Computed values

With AFQMC, we obtain for NaLiO$_{2}$ (P$\bar{6}$m2) an atomization energy per atom of 3.253 eV/atom.